Simulation summary

We ran DFT-r2SCAN on a (100)-oriented surface of tetragonal GaMgMn2 [I4/mmm, no. 139] and found that its surface energy σ is 1.21 J/m2.
We ran DFT-r2SCAN on a (10-1)-oriented surface of triclinic Br4CCs5 [P-1, no. 2] and found that its surface energy σ is 0.16 J/m2.
We ran DFT-r2SCAN on a (221)-oriented surface of cubic MnRu2Ti [Fm-3m, no. 225] and found that its surface energy σ is 2.69 J/m2.
When the (10-11) surface of MgMn3Te6 [P-31c] is calculated with DFT-r2SCAN, the surface energy σ is 0.32 J/m2.
We ran r2SCAN+rVV10 on a (0001)-oriented surface of rhombohedral BiGeTe3 [R3m, no. 160] and found that its surface energy σ is 0.19 J/m2.
We ran DFT-r2SCAN on a (20-21)-oriented surface of hexagonal GaNi3Si2 [P6/mmm, no. 191] (NSP calculation) and found that its surface energy σ is 1.78 J/m2.
We ran DFT-r2SCAN on a (001)-oriented surface of tetragonal Ir4ZnZr [P4/mmm, no. 123] and found that its surface energy σ is 1.96 J/m2.
When a (22-1)-oriented surface of monoclinic Ca2HfO6Ru [Cc, no. 9] is calculated with DFT-r2SCAN, the surface energy σ is 1.40 J/m2.
We ran r2SCAN+U on a (102)-oriented surface of tetragonal Gd2Ni2O5 [P4/mmm, no. 123] and found that its surface energy σ is 0.54 J/m2.
When a (110)-oriented surface of tetragonal CaFe8O16Zn3 [I-42d, no. 122] is calculated with r2SCAN+U, the surface energy σ is 1.34 J/m2.
We ran DFT-r2SCAN on a (10-10)-oriented surface of hexagonal Be3CuTi2 [P6_3/mmc, no. 194] and found that its surface energy σ is 2.16 J/m2.
We ran DFT-r2SCAN on a (110)-oriented surface of tetragonal BCLi [I4_1md, no. 109] and found that its surface energy σ is 0.92 J/m2.
We ran DFT-r2SCAN on the (211) surface of AgAu2AsS4 [I-42m] (remark: perhaps lowered by a distortion) and found that its surface energy σ is 0.08 J/m2.
We ran DFT-r2SCAN on a (110)-oriented surface of orthorhombic AuO2Tl [Cmcm, no. 63] and found that its surface energy σ is 0.15 J/m2.
When a (10-11)-oriented surface of hexagonal Ba2KNb2O9Ru [P6_3/mmc, no. 194] is calculated with DFT-r2SCAN (remark: perhaps lowered by a distortion), the surface energy σ is 1.31 J/m2.
When the (10-11) surface of AlB2-type MnB2 [P6/mmm] is calculated with DFT-r2SCAN, the surface energy σ is 1.74 J/m2.